Simulation summary

In2AlO2 (P-3m1) by r²SCAN -> energy of formation -1.8 eV/atom
Mg3NbN3F (Pmmm) by r²SCAN -> energy of formation -1.6 eV/atom
KBa2InTe3 (R3m) by r²SCAN+rVV10 -> energy of formation -1.5 eV/atom
Pt3GeO8 (P2/m) by HSE06 -> energy of formation -0.8 eV/atom